{"formula": "Pd2La5O12", "sg": "No. 12", "xc": "HSE06", "max abs(m) in O atomic spheres [μ_B]": 0.17, "max abs(m) in Pd atomic spheres [μ_B]": 0.13}
{"formula": "FeMg4O5", "sg": "No. 2", "xc": "HSE06", "max abs(m) in Fe atomic spheres [μ_B]": 3.42, "max abs(m) in O atomic spheres [μ_B]": 0.12}
{"formula": "Cs3UF6", "sg": "C2/m", "xc": "HSE06", "max abs(m) in U atomic spheres [μ_B]": 2.49}
{"formula": "KTl4Np3O12", "sg": "Im-3m", "xc": "HSE06", "max abs(m) in Np atomic spheres [μ_B]": 0.87}
{"formula": "MnSr2TeO6", "sg": "No. 87", "xc": "HSE06", "max abs(m) in Mn atomic spheres [μ_B]": 4.19}
{"formula": "Hg2NaCs3F9", "sg": "No. 164", "xc": "HSE06", "max abs(m) in Hg atomic spheres [μ_B]": 0.16, "max abs(m) in F atomic spheres [μ_B]": 0.12}
{"formula": "CoNi2Na3O6", "sg": "No. 12", "xc": "HSE06", "max abs(m) in Ni atomic spheres [μ_B]": 1.04, "max abs(m) in O atomic spheres [μ_B]": 0.14}
{"formula": "Ba3Mn2PtO9", "sg": "R-3m", "xc": "HSE06", "max abs(m) in Mn atomic spheres [μ_B]": 2.63}